Calculated properties

Task: estimate the r2SCAN result for Ca2InSi (space group #38).
Answer: interband ε2 at 3 eV 13 and interband ε2 at 5 eV 6.2

Task: estimate the r2SCAN result for Ti3NbZn2 (space group Cmmm).
Answer: Js 0.008 T and P(EF) 2 %

Q: What does r2SCAN give for Er2Sn2O7 (space group Fd-3m)?
A: The oxygen 2p occupation number per atom is 5.0 and the VBM-referenced center of mass of the occupied O 2p partial DOS is -2.16 eV.

Task: estimate the r2SCAN result for YSc5Pd4 (space group #123).
Answer: magnetic moment per atom 0.0 μB/atom

Task: estimate the r2SCAN+rVV10 result for LiAg5Br2Cl4 (space group #38).
Answer: conduction-band density-of-states effective mass 0.32 m0, effective conduction band density of states (300 K) 4.5e+18 cm^-3, splitting between the lowest and second-lowest conduction bands 2.50 eV, valence-band hole effective mass 1.3 m0, DOS effective mass m*_DOS (holes) 2.7 m0 and effective valence band density of states (300 K) 1.1e+20 cm^-3

Q: What does r2SCAN give for Cu6AuGa2 (space group #71)?
A: The copper 3d density of states at the Fermi energy per eV per copper atom is 0.099, the gold 5d density of states at the Fermi energy per eV per gold atom is 0.087, the gallium 4s density of states at the Fermi energy per eV per gallium atom is 0.097 and the gallium 4p density of states at the Fermi energy per eV per gallium atom is 0.49.

Task: estimate the r2SCAN+U+rVV10 shifted to the HSE06 gap result for CdI2-type CoI2.
Answer: calculated absorption onset relative to the band gap 0.23 eV, direct-transition absorption onset at α = 10 × 10⁴ cm⁻¹ 3.33 eV, 589 nm absorption coefficient due to k-conserving transitions 0.00 per μm and maximum theoretical PV efficiency for a 0.5-micrometer-thick absorber (direct absorption only) 5.7 %

Task: estimate the r2SCAN+rVV10 result for Rb2Y2US6 (space group #12).
Answer: largest sphere-integrated spin magnetic moment 1.90 Bohr magnetons

Q: What does r2SCAN+U+rVV10 give for Tl2CuI2F2 (space group #2)?
A: The thallium 6s occupation number per atom is 1.9, the VBM-referenced center of mass of the occupied Tl 6s partial DOS is -3.50 eV, the thallium 6p occupation number per atom is 0.7, the VBM-referenced center of mass of the occupied Tl 6p partial DOS is -3.12 eV, the copper 3d occupation number per atom is 9.3 and the VBM-referenced center of mass of the occupied Cu 3d partial DOS is -4.10 eV.

Task: estimate the r2SCAN+rVV10 result for Sr12P5N2 (space group #12).
Answer: bulk modulus K 39 GPa

Task: estimate the r2SCAN+rVV10 result for Cu2GaCl6 (space group #2).
Answer: volume per atom 24 Å³/atom

Task: estimate the r2SCAN result for Ca2MgNi4P3 (space group #115).
Answer: 450 nm reflectance 36 %, 550 nm reflectance 49 %, 633 nm reflectance 54 % and 650 nm reflectance 54 %

Q: What does r2SCAN give for the 237Np Mössbauer spectrum of Na4NpO4(OH)3·2H2O (space group #2)?
A: The neptunium isomer shift referenced to NpAl2 is -80 mm/s, the Np quadrupole coupling constant is -134.73 mm/s, the principal EFG component Vzz at the Np site is -68.9 ×10²¹ V/m² and the electric field gradient asymmetry η at the neptunium nucleus is 0.47.

Task: estimate the r2SCAN result for CoPd8 (space group #139).
Answer: Js 0.42 T and P(EF) -48 %

Q: What does r2SCAN give for Sc2MgHfP4 (space group #10)?
A: The average atomic basin volume of scandium from Bader analysis is 10.5 Å³, the average atomic basin volume of magnesium from Bader analysis is 5.7 Å³, the average atomic basin volume of hafnium from Bader analysis is 13.2 Å³ and the average atomic basin volume of phosphorus from Bader analysis is 27.4 Å³.

Q: What does r2SCAN give for SrBi2B4O10 (space group #2)?
A: The Bader partial charge averaged over Sr sites is 1.68 e, the Bader partial charge averaged over Bi sites is 2.00 e, the Bader partial charge averaged over B sites is 2.42 e and the Bader partial charge averaged over O sites is -1.53 e.

Q: What does r2SCAN give for CsAlF4 (space group #189)?
A: The bulk-to-shear modulus ratio is 1.62, the longitudinal sound velocity vL is 4.19 km s⁻¹, the shear-wave speed cs is 2.44 km s⁻¹, the average sound velocity is 2.71 km s⁻¹, the Debye temperature θD is 320 K and the minimum lattice contribution to the thermal conductivity is 0.79 W/(m K).

Task: estimate the r2SCAN result for RbEuPO4 (space group #62).
Answer: magnetic moment on the europium atom 6.80 Bohr magnetons

Task: estimate the r2SCAN result for Y2Mn5Co12 (space group #166).
Answer: Js 1.64 T and P(EF) -31 %

Task: estimate the r2SCAN+rVV10 result for SrYAuTe2S (space group #63).
Answer: principal EFG component Vzz at the Te site 25.2 ×10²¹ V/m², electric field gradient asymmetry η at the tellurium nucleus 0.01, principal EFG component Vzz at the S site 6.75 ×10²¹ V/m², electric field gradient asymmetry η at the sulfur nucleus 0.84, S NQCC (absolute value) 11.3 MHz and highest NQR transition frequency for S 6.29 MHz

Task: estimate the r2SCAN result for NiPd2B (space group #51).
Answer: ρλ along the worst axis 19.5 ×10⁻¹⁶ Ω m²

Q: What does HSE06 give for Li2AgTiF8 (space group #65)?
A: The calculated energy gap is 3.0 eV.

Task: estimate the r2SCAN result for YZr (space group #63).
Answer: Bader partial charge averaged over Y sites 1.07 e and Bader partial charge averaged over Zr sites -1.07 e

Task: estimate the r2SCAN result for TbCr2Si2 (space group #139).
Answer: D(EF) 0.42 per eV per atom